Simulation summary

According to PBEsol, cubic NiAlGe in F-43m, No. 216 has a shear modulus of 57 GPa and a Young's modulus of 150 GPa. According to LDA, ReGe2 in C2/m has a shear modulus of 107 GPa and a Young's modulus of 269 GPa. According to r²SCAN+U, orthorhombic Ba2Fe2O5 in Cccm, No. 66 has a shear modulus of 55 GPa and a Young's modulus of 142 GPa. At the r2SCAN level, rhombohedral Li2Sn2Te3 in R-3m, No. 166 shows a shear modulus of 22 GPa and a Young's modulus of 55 GPa. According to r²SCAN+rVV10, YCdAsSe in P-3 has a shear modulus of 29 GPa and a Young's modulus of 74 GPa. At the r2SCAN level, tetragonal Na14Tl in P42/mnm, No. 136 shows a shear modulus of 3 GPa and a Young's modulus of 8 GPa. At the r²SCAN+rVV10 level, triclinic TlIn4Al5F30 in P-1, No. 2 shows a shear modulus of 38 GPa and a Young's modulus of 88 GPa. According to r²SCAN+D4, triclinic GaGeH3CO3 in P-1, No. 2 has a shear modulus of 10 GPa and a Young's modulus of 25 GPa. At the r²SCAN+rVV10 level, monoclinic Cr2Ge3O12 in P21/c, No. 14 shows a shear modulus of 51 GPa and a Young's modulus of 132 GPa. At the r²SCAN+rVV10 level, hexagonal KTa3Si6N12 in P-62m, No. 189 shows a shear modulus of 61 GPa and a Young's modulus of 155 GPa. At the r2SCAN level, tetragonal B18C5N17 in I-4, No. 82 shows a shear modulus of 363 GPa and a Young's modulus of 830 GPa. According to r2SCAN, Li2MgPd2 in I4/mmm has a shear modulus of 30 GPa and a Young's modulus of 74 GPa.